Computed values

With HSE06 hybrid DFT, we obtain for a single Ge vacancy in the near-interface region of SiO2 on (001)-oriented Ge (0.8 Å into the Ge from interface 1, at a site bonded to 2 Ge + 2 O, Fermi level at the VBM of Ge, against Ge) (remark: one site in one model; the defect moves or rebonds away from this site; not converged with the cell's size; not checked against measurements) a formation energy of the defect with charge q = -3 of 3.81 eV.
With HSE06 hybrid DFT, we obtain for a Ge vacancy near the interface of GeO2 on Ge(001) (2.1 Å into the Ge from interface 1, at a site bonded to 4 Ge) (remark: one site in one model) a net magnetic moment (spin only) in charge state -3 of 1 Bohr magnetons, a minimum germanium–germanium separation across the vacancy in the -3 charge state of 3.13 Å and a highest Hirshfeld atomic spin density, on Ge, q = -3 of 0.19 Bohr magnetons.
With HSE06 at r²SCAN's lattice, we obtain for Al replacing Ga neighboring Be replacing Ga in beta-gallium oxide (space group C2/m) (charge 0, at a 6-fold site of Ga and a 4-fold site of Ga, C1 symmetry, atom: the defect's Be, with 4 O as neighbours) a largest wavenumber from the one-atom partial Hessian (rest of the lattice frozen) of 757 1/cm.
Calculations on Ca migration by the vacancy mechanism in CoSi2 (space group Fm-3m) (on Si's site, paired with a vacancy of Si) with r2SCAN meta-GGA (remark: not checked against measurements; the host rearranges differently round the pair and the lone vacancy) yield a vacancy–solute binding energy, positive for attraction of 3.37 eV.
With r²SCAN+rVV10//rev-vdW-DF2, we obtain for the reaction Rh(hfac)(CO)2* + H* → Rh(CO)2* + Hhfac* on Rh(211) (Hhfac: hexafluoroacetylacetone (enol), hfac: hexafluoroacetylacetonate) (remark: the same calculation in rev-vdW-DF2 missed its lab check; only an estimate, as no saddle converged; the slab's lower magnetic state isn't used) an energy barrier measured from the isolated adsorbed reactants of 1.02 eV.
Calculations on an O atom (bonded to 2 In and 2 Zn; 2.92 Å from the defect) at an O vacancy holding one H (charge +1; as H on metal; the missing O was bonded to 1 In and 3 Zn; nearest metals Zn at 1.7 Å, Zn at 2.0 Å, Zn at 2.3 Å, In at 2.8 Å and In at 3.1 Å) in non-crystalline In-Zn oxide of metal composition In:Zn = 1:2 with HSE06 on r²SCAN geometries (remark: such values missed their lab check; a learned potential made the glass; includes a lasting rearrangement of the glass; the sign means little, as η is near 1) yield a ¹⁷O quadrupolar coupling constant C_Q of 2.98 MHz.
Calculations on C replacing O in HZO (HfZrO4) (space group Pc) (on the O sublattice with 2 Hf and 2 Zr neighbours, average bond length 2.19 Å, total magnetization 1 μB for q = -1 and 0 μB for q = -2) with r2SCAN meta-GGA (remark: one charge is never the lowest (negative U); such energies were too low in their lab check) yield a vertical emission energy for radiative capture of an electron by the defect in charge state -1 of 1.28 eV and a vertical optical ionization energy, electron to the conduction band, initial charge state -2 of 3.19 eV.
Calculations on the fragmentation of adsorbed CH3CCH2N(CH3)CH3 into N(CH3)2 and CH3CCH2 adspecies on Al-terminated Ni2Al3(10-11) with harmonic transition-state theory on rev-vdW-DF2 (remark: this method missed its lab check on barriers) yield a log10 of the forward rate constant in s⁻¹ at 200 °C of 7.5, a log10 of the forward rate constant in s⁻¹ at 300 °C of 8.8, a log10 of the forward rate constant in s⁻¹ at 400 °C of 9.7 and a common logarithm of the rate constant of the back reaction in s⁻¹ per site, at 300 °C and unit coverages of 1.7.
Calculations on the surface reaction SiH3N(CH3)2_ad → SiH2N(CH3)2_ad + H_ad on Si-terminated WSi2(112) (tetragonal phase) in the presence of 8.0 coadsorbed Cl per nm² (supercell area of 1.24 nm²) with RPBE//rev-vdW-DF2 (remark: the layer has a lower arrangement that the search missed; the surface itself rearranges; may include a further rebuilding of the surface; it binds differently on the clean surface) yield a ΔEa,app (covered − clean), with gas-phase reference states of 2.42 eV.
With r2SCAN meta-GGA, we obtain for boron arsenide (BAs) (space group F-43m) (biaxial tension, εxx = εyy, σzz = 0, z ⊥ (110)) an ε⊥ at biaxial strain ε∥ = 12% of -1.4 %, an ε⊥ at biaxial strain ε∥ = 14% of -1.5 %, an ε⊥ at biaxial strain ε∥ = 16% of -1.6 %, an ε⊥ at biaxial strain ε∥ = 18% of -1.6 % and an ε⊥ at biaxial strain ε∥ = 20% of -1.7 %.
With LAK on r²SCAN geometries, we obtain for an O atom (bonded to 2 In and 2 Zn at 2.02 to 2.22 Å) in non-crystalline In-Zn oxide of metal composition In:Zn = 2:1 (quenched sample no. 7, free of defects) (remark: such values missed their lab check; a learned potential made the glass) a ¹⁷O quadrupolar coupling constant C_Q of 2.23 MHz.
With r²SCAN on HSE06 geometries, we obtain for the P vacancy neighboring interstitial H in zinc-blende indium phosphide (charge +1, spin 1/2, about Cs symmetry, nucleus: In with 4 P at 2.55 to 2.56 Å, 4.23 Å from the atom with the most spin, mean of 2 alike) (remark: this charge is never the stable one) a Voronoi spin population of the atom of 0.018 electrons.
Calculations on the etch step (*O)(*Si)(*SiH)SiH + HCl(g) → (*O)(*SiH)SiHCl + *SiH (HCl breaking the Si-Si back bond; O inserted in one of its back bonds) on Si(100)-(2×1), with one H on each dimer atom (1.18 nm² cell) with transition-state theory on r²SCAN+rVV10 (remark: this method missed its lab check on barriers) yield a log10 of the rate constant in s⁻¹ for passage from the adsorbed state through the TS at 25 °C of -14.4, a log10 of the rate constant in s⁻¹ for passage from the adsorbed state through the TS at 250 °C of -3.0 and a log10 of the rate constant in s⁻¹ for passage from the adsorbed state through the TS at 600 °C of 3.1.
Calculations on Hf replacing Zr neighboring the O vacancy in m-zirconia (charge 0, on the O site with 4 Zr at 2.15 to 2.27 Å, atom: O with 1 Hf at 2.11 Å and 3 Zr at 2.15 to 2.32 Å, 2.1 Å from the defect) with r2SCAN meta-GGA (remark: the vacancy's electrons may be shared out unevenly) yield a ground-state q_Bader(O) of -1.38 e and a change in O Bader charge relative to the perfect crystal of -0.02 e.
Calculations on the reaction Hf(THF)2* + 4 F* → Hf vacancy + HfF4(THF)2(g) at a top Hf atom (originally bonded to 6 F) on HfF4(100) slab (1.52 nm² supercell) with ωB97M-V//r²SCAN+rVV10 (remark: not checked against measurements) yield an energy cost of releasing the etch product from the surface into the gas phase of 4.53 eV.
Calculations on the rearranged defect that started as N on the Al site in ruthenium aluminide (RuAl) (space group Pm-3m) with r²SCAN + defect scattering theory (remark: not checked against measurements; a host atom left its site as it relaxed) yield a dilute-limit defect resistivity per at.% of 15.7 μΩ cm per at.%.